First-principles data

SiO₂/Si₀.₅Ge₀.₅(001) strained to Si, Si dangling bond (backed by two Si and one Ge, a centre of the Pb family) near the interface, 0.9 Å into the Si0.5Ge0.5 from interface 1, total charge +1, reaction: Si-H + H on an anion → bare Si + H2
functional: r2SCAN meta-GGA
remark: one path at one site in one model; a lower spin state wasn't relaxed; the same calculation in HSE06 missed its lab check
E_TS relative to isolated DB⁰ + H₂(g) + h⁺ at the Si₀.₅Ge₀.₅ VBM: 0.89 eV
E_final − [E(isolated DB⁰) + E(H₂, gas) + E(h⁺ at Si₀.₅Ge₀.₅ VBM)]: 0.48 eV